Simulation summary

With TASK, we obtain for the scandium silver sulfide ScAgS$_{2}$ [R$\bar{3}$m, no. 166] a mean electron effective mass of 0.46 electron masses.
Calculations on In4SnGeS2 [I-4] with HISS yield a mean electron effective mass of 0.06 electron masses.
Calculations on ZnScRbBrCl$_{5}$ [P1, no. 1] with DFT-PBEsol (remark: doubtful) yield a mean electron effective mass of 1.58 electron masses.
Calculations on Ag2ZnTiTe4 [I-4] with DFT-HSE06 yield a mean electron effective mass of 0.59 electron masses.
Calculations on the copper tantalum niobium oxide Cu$_{4}$Ta$_{3}$NbO$_{12}$ [C2, no. 5] with DFT-PBEsol (remark: doubtful) yield a mean electron effective mass of 1.72 electron masses.
With DFT-r2SCAN, we obtain for BaSr2O3 [P-3m1] a mean electron effective mass of 0.54 electron masses.
Calculations on the sodium beryllium antimonide NaBeSb [P$\bar{6}$m2, no. 187] with DFT-r2SCAN (remark: doubtful) yield a mean electron effective mass of 0.37 electron masses.
With DFT-PBEsol, we obtain for the cesium potassium hydride CsKH$_{2}$ [R3m, no. 160] a mean electron effective mass of 0.44 electron masses.
Calculations on Sr$_{4}$P$_{2}$HBr [R$\bar{3}$m, no. 166] with DFT-PBEsol yield a mean electron effective mass of 0.73 electron masses.
With EV93, we obtain for the barium zinc oxide Ba$_{3}$ZnO$_{4}$ [R$\bar{3}$c, no. 167] a mean electron effective mass of 0.97 electron masses.
With DFT-r2SCAN, we obtain for Na2BaP2 [I4/mmm] a mean electron effective mass of 0.42 electron masses.
Calculations on the rubidium calcium cadmium arsenide Rb$_{2}$CaCdAs$_{2}$ [P$\bar{4}$m2, no. 115] with MN15-L yield a mean electron effective mass of 0.13 electron masses.